Calculated properties

* the gas-phase dissociative ionization e⁻ + Ti(NHMe)(NMe2)3 → Ti(NMe2)3⁺ + NHMe + 2 e⁻: PBE0-D3(BJ)//ωB97X-D3(BJ) (remark: not checked against measurements) thermodynamic threshold (T = 0 K) 9.05 eV
* HfZrO<sub>4</sub> (space group Pc), Si<sub>Hf</sub>-Si<sub>Hf</sub>, polar orthorhombic phase, Hf and Zr in alternate (001) planes, charge +1, spin 1/2, about C1 symmetry, nucleus: Zr with 7 O at 2.09 to 2.29 Å, 3.7 Å from the atom with the most spin: DFT-HSE06 (remark: a lower, rearranged state exists) ⁹¹Zr quadrupole coupling constant C<sub>Q</sub> 33.0 MHz, η<sub>EFG</sub> 0.87, net unpaired spin inside the atomic Voronoi polyhedron 0.000 electrons, local s-channel spin population (PAW-sphere projection) -0.001 electrons, d-orbital spin population in the atom's PAW sphere -0.001 electrons
* amorphous In-Ga-Zn oxide (In:Ga:Zn = 1:2:1), Zn atom (bonded to 4 O; 3.14 Å from the defect) at interstitial H (charge -1; as H on metal; nearest metals In at 1.7 Å, Ga at 1.8 Å, Ga at 2.5 Å, Zn at 3.1 Å and Ga at 3.4 Å): LAK on r2SCAN geometries (remark: such values missed their lab check; a learned potential made the glass; usually not the lowest form at this charge; includes a lasting rearrangement of the glass; the sign means little, as η is near 1) C_Q(⁶⁷Zn) 13.7 MHz
* the aqueous cleavage of the Ge-O bond of GeF3-OGe(OH)3 (a cluster model of GeO2) by HF2⁻, 3 further explicit waters, etchant at 1 mol/L, associative path: ωB97M-V/SMD//B3LYP-D4 (remark: this method missed its lab check) Gibbs energy of activation at 25 °C taken as the largest increase from the reactants or any preceding minimum on or off the reaction path 55.3 kJ/mol, log10 of the pseudo-first-order Eyring rate constant per bond in s⁻¹ at 25 °C and 1 mol/L etchant 3.1
* Hf-for-Ti substitution in amorphous TiB<sub>2</sub>, mean value over the sites sampled: RPBE on r2SCAN geometries (remark: not checked against measurements; a learned potential made the glass; sites were chosen for an easy hop of the host's atom) E<sub>b</sub>(solute–V_Ti), neighbouring pair, positive for attraction 0.16 eV, migration energy for exchange with a neighbouring Ti vacancy 1.70 eV, excess activation energy of vacancy-mediated hopping over Ti's own (hop barrier difference less vacancy binding) -0.13 eV
* abstraction SiH<sub>2</sub>Cl<sub>2</sub>(g) + F(g) → SiHCl<sub>2</sub>(g) + HF(g): PW6B95-D3(BJ) on a saddle from the learned potential OrbMol-v2 (remark: not checked against measurements; DFT didn't confirm this saddle) electronic energy of the doublet transition state relative to the separated reactants -4.8 kJ/mol
* HfBr<sub>4</sub> on Hf/N-terminated HfN(100): r2SCAN+rVV10//rev-vdW-DF2 (remark: the same calculation in rev-vdW-DF2 missed its lab check on binding energies) adsorption free energy in the harmonic approximation at 200 °C and 10 Pa -3.70 eV, adsorption free energy in the harmonic approximation at 300 °C and 10 Pa -3.41 eV, adsorption free energy in the harmonic approximation at 400 °C and 10 Pa -3.13 eV
* bixbyite Y<sub>2</sub>O<sub>3</sub>, N<sub>O</sub>-N<sub>O</sub>, charge +1, spin 1/2, about C2 symmetry, nucleus: O with 4 Y at 2.23 to 2.34 Å, 4.63 Å from the atom with the most spin, mean of 4 alike: PBEsol on HSE06 geometries a<sub>iso</sub>(¹⁷O) -2.78 MHz, axial component of the ¹⁷O hyperfine tensor, (A∥ − A<sub>iso</sub>)/2 -0.98 MHz, e²qQ/h for ¹⁷O -0.82 MHz, net unpaired spin inside the atomic Voronoi polyhedron 0.006 electrons